crystal & system & theory & length of the Mo–O bond to the leaving group [Å] & magnitude of the imaginary wavenumber [cm⁻¹] & length of the forming Mo–F bond [Å] & angle between the forming bond and the leaving-group bond [°] \\
\hline
first transition state for Mo–O bond cleavage in MoO$_{2}$(OH)-OMoO$_{2}$OH (MoO$_{3}$ cluster model) by HF in water & 1 further explicit water, etchant at 1 mol/L, a path on which the metal first binds the new group; at this point: Mo-F forms and H transfer & B3LYP-D4/C-PCM & 1.879 & 75 & 3.125 & 77 \\